Simulation summary

La₅As₄Bi (R-3m, rhombohedral); DFT (PBEsol) (remark: without LO-TO splitting); top optical phonon: 178 cm⁻¹
Ta₂VFe₃ (P6₃/mmc, hexagonal), neutral vacancy on the tantalum sublattice, calculated in a cell of 36 atoms; vdW-DF2; density of states within about 0.4 eV of the Fermi level: 1.328 states/eV per atom; spin polarisation near the Fermi level: -7.93 %; net spin moment of the cell: 17.14 μB; largest spin moment on one atom: 1.171 μB